First-principles data

formula	symmetry	theory	IPA optical dielectric constant	variation of the optical absorption onset with polarisation [eV]
ScNiP	F-43m, #216	r²SCAN with independent particles and r²SCAN's gap	15.47	0.00